According to r²SCAN+D3(BJ), trigonal HfNbS$_4$ (P-3m1) has an E$_f$ of -1.5 eV per atom. According to PET-OMAD-S (machine-learned potential), HfZrN2 (P4/mmm) (+3% biaxial strain in the (100) plane) has a strain energy per atom of 28.79 meV atom⁻¹ and an average in-plane stress (tensile positive) of 12.88 GPa. According to PET-OMat-S (machine-learned potential), rhombohedral GaNi$_3$Li$_2$ (R-3m) (+1% (10-10) biaxial strain) has an average volume per atom of 13 Å3/atom. At the LDA (VWN) level, cubic MoFe$_7$ (Im-3m) (lattice fixed to that of Fe$_7$Co) shows an average DOS within approximately ±0.2 eV of the Fermi level of 0.782 states/eV per atom, an electron spin polarization in an energy window around E$_F$ of 6.78 % and a highest spin magnetic moment among all atomic sites of 2.247 μB. According to SevenNet-0 (machine-learned potential), monoclinic Ni$_3$PtFe$_4$ (C2/m) has an average volume per atom of 12 Å3/atom. At the MACE-MPA-0 (machine-learned potential) level, rhombohedral BiGaIn$_2$Li$_4$ (R-3m) shows a lowest Γ-point phonon frequency excluding acoustic modes (imaginary reported as negative) of 42.93 1/cm. At the PET-OMAD-S (machine-learned potential) level, hexagonal Na$_3$Sb (+0.75% (0001) biaxial strain) (remark: without LO-TO splitting) shows a highest-frequency Γ mode without LO–TO splitting of 196 1/cm. At the rev-vdW-DF2 level, orthorhombic GaB$_3$N$_3$Sb (Pmm2) (at 2 GPa) shows a volumetric mass density of 4.475 g cm⁻³, a mean nearest-neighbour (NN) spacing of 1.591 Å and an average of the 3 shortest interatomic distances from the Sb site of 2.032 Å. According to PBE+D3(BJ), hexagonal TaVSe$_4$ (P-6m2) (spin-unpolarized) has an average volume per atom of 20 Å3/atom. According to WC, Al6As5Sb (P1) (on the lattice of Ga6As5Sb) has a computed bandgap energy of 1.1 eV. According to PET-MAD-S 1.6 (machine-learned potential), GaBNP (Pmn21) has an E$_f$ of -0.5 eV per atom. According to GGA-PBEsol, luzonite Al$_{0.25}$Ga$_{0.75}$As (P-43m) has an E$_f$ of -0.3 eV per atom. At the PET-OMat-S (machine-learned potential) level, a sheet of SnZrS$_2$Se$_2$ (remark: without LO-TO splitting) shows a highest-frequency Γ mode without LO–TO splitting of 311 1/cm. According to GGA-PBE, hexagonal AlTa$_4$GeC$_2$ (P-6m2) (remark: doubtful: it includes the strain energy of another functional's geometry) has an E$_f$ of -0.5 eV per atom. At the AM05 level, monoclinic ordered Sn$_{0.5}$Si$_{0.5}$O$_2$ (P2$_1$) (+2.4% [100] uniaxial strain) shows a computed bandgap energy of 2.4 eV. At the PET-OMat-S (machine-learned potential) level, AuCuSn2 (Pnnm) (+1.5% biaxial strain in the (100) plane) shows an average volume per atom of 22 Å3/atom.